DFT results

Within rev-vdW-DF2//r2SCAN+rVV10, the reaction Mo(CO)6 → Mo(CO)5* + CO at a full inhibitor layer of HCOOH (bound by HCOOH + OH* → CHO2* + H2O; 4.1 per nm²), less one molecule per cell, on amorphous SiO2 with 4.1 OH per 100 Å² of surface (1.45 nm² periodic slab model) (remark: not checked against measurements; one patch of a glass that a learned potential made; the slab has a lower form) is found to have a saddle-point energy relative to the isolated reactants of 1.15 eV, an Ea from the adsorbed state of 1.74 eV, a shift of the transition-state energy by the inhibitor, inhibited less uninhibited surface, each at its best site of 0.63 eV, a ΔE, separated reactants → adsorbed products of 0.97 eV and a reaction energy to the fully separated products, referenced to the separated reactants of 1.07 eV.
The reaction Mo(PhEt)2 → C16H19Mo* + H* (by C-H scission; Mo(PhEt)2 = bis(ethylbenzene)molybdenum) at a full inhibitor layer of (dimethylamino)trimethylsilane (bound by SiMe3(NMe2) → SiC5H14N* + ½ H2; 2.0 per nm²) on bare Mo(110) (1.54 nm² cell) was studied in rev-vdW-DF2//r2SCAN+rVV10 (remark: not checked against measurements; a structure isn't fully relaxed; an unconfirmed saddle), where its saddle-point energy relative to the isolated reactants equals 0.72 eV and its shift of the transition-state energy by the inhibitor, inhibited less uninhibited surface, each at its best site equals 3.81 eV.
The reaction O-H* + GeH4 → O-GeH3* + H2 on amorphous Al2O3 with 7.2 OH per nm² (1.11 nm² cell) was studied in optB88-vdW//r2SCAN+rVV10 (remark: r2SCAN+rVV10 missed its lab check on barriers; a higher saddle may lie on the way; a lower path may exist; one patch of a glass that a learned potential made; other bonds change too; the slab has a lower form), where its saddle-point energy relative to the isolated reactants equals 1.25 eV.
The reaction Ru(tmm)(CO)3 → Ru(tmm)(CO)2* + CO (Ru(tmm)(CO)3 = tricarbonyl(trimethylenemethane)ruthenium) at a full inhibitor layer of acetic acid (bound by AcOH + OH* → C2H3O2* + H2O; 3.9 per nm²), less one molecule per cell, on amorphous Ta2O5 with 4.7 OH per 100 Å² of surface (1.27 nm² periodic slab model) was studied in optB88-vdW//r2SCAN+rVV10 (remark: not checked against measurements; from a constrained structure, not a true saddle; one patch of a glass that a learned potential made; the slab has a lower form), where its saddle-point energy relative to the isolated reactants equals 0.58 eV, its Ea from the adsorbed state equals 1.96 eV and its shift of the transition-state energy by the inhibitor, inhibited less uninhibited surface, each at its best site equals 0.03 eV.
The reaction Ru(tmm)(CO)3 → Ru(tmm)(CO)3* (between the inhibitors; Ru(tmm)(CO)3 = tricarbonyl(trimethylenemethane)ruthenium) at a full inhibitor layer of butanal (bound by butanal → C4H7O* + ½ H2; 4.0 per nm²), less one molecule per cell, on clean (110) surface of tungsten (1.48 nm² periodic slab model) was studied in r2SCAN+rVV10 (remark: not checked against measurements; the inhibitors move aside, over an unknown barrier; the top may be a constrained point on the way into the layer), where its saddle-point energy relative to the isolated reactants equals 0.03 eV and its Ea from the adsorbed state equals 0.94 eV.
Within optB88-vdW//r2SCAN+rVV10, the reaction MoF6 → MoF5* + F* at a full inhibitor layer of acetic acid (bound by AcOH + NH2* → C2H3O2* + NH3; 4.3 per nm²), less one molecule per cell, on amorphous Si3N4 with 4.3 NH2 and 4.3 NH per nm² (1.16 nm² cell) (remark: not checked against measurements; its edge-sharing tetrahedra may be unusually reactive; one patch of a glass that a learned potential made; the slab has a lower form) is found to have a saddle-point energy relative to the isolated reactants of -0.26 eV, an Ea from the adsorbed state of 0.52 eV, a shift of the transition-state energy by the inhibitor, inhibited less uninhibited surface, each at its best site of 0.34 eV and a ΔE, separated reactants → adsorbed products of -1.24 eV.
Within rev-vdW-DF2//r2SCAN+rVV10, the reaction [C4H7O]* + Mo(NtBu)2(NMe2)2 → NMe2* + [C4H7O]Mo(NtBu)2(NMe2)* (Mo(NtBu)2(NMe2)2 = bis(tert-butylimido)bis(dimethylamido)molybdenum) at a full inhibitor layer of butanal (bound by butanal → C4H7O* + ½ H2; 5.6 per nm²) on bare TiN(100) (1.78 nm² cell) (remark: not checked against measurements; from a constrained structure, not a true saddle) is found to have a saddle-point energy relative to the isolated reactants of 5.68 eV.
The reaction Si-N + H2O → Si-OH + H-N of one molecule with one Si-N bond in amorphous SiCN:H dielectric whose H atomic fraction is 21% (represented by Si46N32C26H28) (at one 1.79 Å bond picked for a low transition state and for a low product, with the attacked Si bonded to 1 H and 3 N, and the leaving N to 3 Si at angles of 89° and 120° to the bond) was studied in r2SCAN+rVV10 (remark: barely checked against measurements; the glass is a bond-switching model; this glass's gap and easiest reactions may be those of defects; probably about 0.2 eV too low, to judge by coupled cluster on molecules; the highest of 2 saddles), where its energy of the activated complex relative to the free gas and the bare glass equals 0.30 eV and its Ea (from the molecule's lowest state next to the bond) equals 1.00 eV.
The reaction Si-N + H2 → Si-H + H-N of one molecule with one Si-N bond in silicon-rich hydrogenated amorphous silicon nitride (SiN:H) with 13% H (modelled as Si52N56H16) (at one 1.79 Å bond picked as typical, with the attacked Si bonded to 1 H, 2 N and 1 Si, and the leaving N to 3 Si at angles of 108° and 115° to the bond) was studied in r2SCAN on r2SCAN+rVV10 geometries (remark: barely checked against measurements; the glass is a bond-switching model; other bonds change too; probably about 0.2 eV too low, to judge by coupled cluster on molecules), where its energy of the activated complex relative to the free gas and the bare glass equals 2.62 eV and its Ea (from the molecule's lowest state next to the bond) equals 1.92 eV.
Within r2SCAN+rVV10, the reaction Ru(cymene)(chd) → Ru(cymene)* + chd* (Ru(cymene)(chd) = (1,3-cyclohexadiene)(p-cymene)ruthenium) at a full inhibitor layer of (dimethylamino)trimethylsilane (bound by SiMe3(NMe2) → SiC5H14N* + ½ H2; 1.9 per nm²), less one molecule per cell, on clean (0001) surface of ruthenium (1.57 nm² periodic slab model) (remark: not checked against measurements; a spectator ligand has slipped on or left its metal; an unconfirmed saddle) is found to have a saddle-point energy relative to the isolated reactants of -0.53 eV, an Ea from the adsorbed state of 1.58 eV and a shift of the transition-state energy by the inhibitor, inhibited less uninhibited surface, each at its best site of 2.28 eV.
Within r2SCAN+rVV10, the reaction [C6H5S]* + HfCp(NMe2)3 → NMe2* + [C6H5S]Hf(C5H5)(NMe2)2 (HfCp(NMe2)3 = (cyclopentadienyl)tris(dimethylamido)hafnium) at a full inhibitor layer of benzenethiol (bound by PhSH + OH* → C6H5S* + H2O; 4.2 per nm²), less one molecule per cell, on amorphous HfO2 with 6.7 OH per 100 Å² of surface (1.19 nm² periodic slab model) (remark: not checked against measurements; from a constrained structure, not a true saddle; one patch of a glass that a learned potential made) is found to have a saddle-point energy relative to the isolated reactants of 0.73 eV and an Ea from the adsorbed state of 1.63 eV.
The reaction Si-H + H2O → Si-OH + H2 of one molecule with one Si-H bond in hydrogenated amorphous silicon nitride (SiN:H) with 20% H (modelled as Si44N62H26) (at one 1.48 Å bond picked for a low product, with the attacked Si bonded to 1 H and 3 N, and the leaving H to 1 Si) was studied in r2SCAN on r2SCAN+rVV10 geometries (remark: barely checked against measurements; the glass is a bond-switching model; probably about 0.2 eV too low, to judge by coupled cluster on molecules), where its energy of the activated complex relative to the free gas and the bare glass equals 1.44 eV and its Ea (from the molecule's lowest state next to the bond) equals 1.94 eV.